First-principles data

According to HSE12, a (11-20) slab of FeCo5Pd2 (#156) (3.8 Å thick film) (remark: doubtful: the cells may be in different spin or electronic states, so their differences needn't come from the stated change) has a density of states within about 0.2 eV of the Fermi level of 0.106 states/eV per atom, a spin polarisation near the Fermi level of 76.03 % and a largest spin moment on one atom of 3.408 μB.

According to HSE06, LaYRu4 (F-43m) has a density of states within about 0.4 eV of the Fermi level of 0.653 states/eV per atom.

At the r2SCAN+D3(BJ)-ATM level, a (10-10) slab of BaRuV2O8 (#164) (14.3 Å thick film) shows a work function of 4.7 eV.

According to r2SCAN+D3(BJ), a neutral S interstitial in TaW3S7Te (P3m1) (36-atom cell, from the pure elements) (remark: doubtful: the cells may differ in a second way, such as a distortion that only some of them made, so their differences needn't come from the stated change) has a defect formation energy of -0.1 eV.

At the r2SCAN level, a (10-10) slab of MAX-phase Mo2GaC (7.9 Å thick film) shows a density of states within about 0.2 eV of the Fermi level of 0.745 states/eV per atom.

At the r2SCAN level, Sc3Rh2Ag (#123) shows an energy of formation of -0.8 eV per atom.

At the PBEsol level, a (11-20) slab of Hf4InC2Sb (#187) (8.3 Å thick film) (remark: doubtful) shows a density of states within about 0.2 eV of the Fermi level of 0.538 states/eV per atom.

At the r2SCAN level, a (001) slab of ThCl4 (#88) (12.8 Å thick film) shows an ionization potential of 8.7 eV.

According to r2SCAN+rVV10, TaNbMo2Co10Al2 (#44) has a density of states within about 0.4 eV of the Fermi level of 0.800 states/eV per atom and an energy of mixing from TaMoCo5Al and NbMoCo5Al in the Amm2 structure of 0.106 meV/atom.

At the WC level, a (110) slab of Au8Ag (#139) (18.3 Å thick film) (remark: doubtful: it includes the strain energy of another functional's geometry) shows a surface energy of 1.1 J/m².

According to r2SCAN, the point defect O_{N} (site 6 of 7) in HfTi3Cr3N7 (#107) (x_O = 7.14%) (remark: not the ground state) has a density of states within about 0.4 eV of the Fermi level of 0.358 states/eV per atom, a spin polarisation near the Fermi level of 11.78 %, a net spin moment of the cell of 16.92 μB and a largest spin moment on one atom of 2.749 μB.

According to r2SCAN+SOC, Hf3NbAl2C2 (#156) has a density of states within about 0.2 eV of the Fermi level of 0.316 states/eV per atom.